Computed values

When CuZnS2 [R3m] is calculated with DFT-r2SCAN, the ρ_calc is 4.39 g cm⁻³, the formation energy ΔE_cp relative to the most competing phases is 29 meV per atom, the cohesive energy of the solid is 3.43 eV/atom and the DOS at the Fermi level is 0.14 per eV per atom. We ran DFT-r2SCAN on Zr₆PtPb₂ [P6̄2m, #189] and found that its ρ_calc is 9.42 g cm⁻³, its formation energy ΔE_cp relative to the most competing phases is -13 meV per atom, its cohesive energy of the solid is 5.56 eV/atom and its DOS at the Fermi level is 0.80 per eV per atom. When CdSb₂ [Pna2₁, #33] is calculated with DFT-r2SCAN, the ρ_calc is 5.47 g cm⁻³, the formation energy ΔE_cp relative to the most competing phases is 1 meV per atom and the cohesive energy of the solid is 2.12 eV/atom. We ran r²SCAN+rVV10 on MgBr₂·6H₂O [C2/m, #12] and found that its ρ_calc is 2.18 g cm⁻³, its formation energy ΔE_cp relative to the most competing phases is -1 meV per atom and its cohesive energy of the solid is 3.59 eV/atom. When it is measured, the density is 2 g/cm³ (monoclinic). We ran r²SCAN+U on Rb3Cu7O5 [P-62c] and found that its ρ_calc is 4.75 g cm⁻³ and its formation energy ΔE_cp relative to the most competing phases is 114 meV per atom. When BiRh₂AsTe₂ [P2₁, #4] is calculated with r²SCAN+rVV10, the ρ_calc is 9.57 g cm⁻³, the formation energy ΔE_cp relative to the most competing phases is 50 meV per atom and the cohesive energy of the solid is 4.17 eV/atom. When Ca₂SmRh [P3m1, #156] is calculated with DFT-r2SCAN, the ρ_calc is 4.11 g cm⁻³, the formation energy ΔE_cp relative to the most competing phases is 102 meV per atom and the DOS at the Fermi level is 0.69 per eV per atom. We ran r²SCAN+U on CaCu₂O₃ [Cmmm, #65] and found that its ρ_calc is 5.01 g cm⁻³. We ran r²SCAN+rVV10 on CsTlBr₃ [Fm3̄m, #225] and found that its ρ_calc is 4.97 g cm⁻³, its formation energy ΔE_cp relative to the most competing phases is 23 meV per atom and its cohesive energy of the solid is 2.79 eV/atom. When Ge3Te5 [R-3m] is calculated with r²SCAN+rVV10, the ρ_calc is 6.59 g cm⁻³, the formation energy ΔE_cp relative to the most competing phases is 111 meV per atom, the cohesive energy of the solid is 3.03 eV/atom and the DOS at the Fermi level is 0.54 per eV per atom. We ran DFT-r2SCAN on YBC₅ [Amm2, #38] and found that its ρ_calc is 3.85 g cm⁻³, its formation energy ΔE_cp relative to the most competing phases is 88 meV per atom, its cohesive energy of the solid is 7.10 eV/atom and its DOS at the Fermi level is 0.09 per eV per atom. When LiCu₂Si [Fm3̄m, #225] is calculated with DFT-PBEsol, the ρ_calc is 5.88 g cm⁻³, the formation energy ΔE_cp relative to the most competing phases is -6 meV per atom and the DOS at the Fermi level is 0.22 per eV per atom.